DFT results

a silicon vacancy near the interface between SiO2 and Si(001) in model 3 (site bonded to 2 O + 2 Si, 0.6 Å into Si from interface 2) was studied in HSE06 (remark: one site in one model; a metastable level; includes a wider rearrangement of the stack; not converged with the cell's size; this method missed its lab check), where its transition level above valence band of Si (-1/-2) equals 1.05 eV, its transition level below conduction band of Si (-1/-2) equals 0.07 eV, its transition level above valence band of amorphous SiO2 (-1/-2) equals 5.20 eV and its transition level below conduction band of amorphous SiO2 (-1/-2) equals 2.27 eV.